First-principles data

Formula; System; Functional; Remark; Surface segregation energy (bulk CuAl2 substitutional site → Ti fracture face, negative if segregation is favored) [eV]
Si substituting for Cu at the coincidence interface of Al-terminated θ-CuAl2(001) with Ti(0001); Γ = 1/1.08 atoms/nm², 3:15 interface supercell, twisted by 15°, Ti lattice strained 0.1% and -3.6%; r²SCAN; "not checked against measurements; an idealized interface, with no sites tried inside the Ti; the partner has distorted; the host has moments that may be an artifact; the interface was relaxed in a higher electronic state; the conductor would break within itself first; the fracture surfaces are metastable"; -0.80